First-principles data

Q: What does DFT-LDA give for Ni₁₁AsSi₄ (Amm2, No. 38) (close dopant pair)?
A: The N(E) within ~0.4 eV of E_F is 0.652 states/eV per atom.

Q: What does r2SCAN meta-GGA give for the YGe (100) surface (Pnma, No. 62) (7.9 Å thick film)?
A: The N(E) within ~0.2 eV of E_F is 0.666 states/eV per atom.

Task: estimate the r2SCAN+SOC result for a freestanding sheet of W₂S₃Te (C2/m, No. 12) (4-layer).
Answer: CBM depth below vacuum 3.52 eV

Task: estimate the r2SCAN meta-GGA result for the (010) surface of Cu2CdSiS3Se (Cm) (15.5 Å film).
Answer: surface energy per unit area 0.59 J/m^2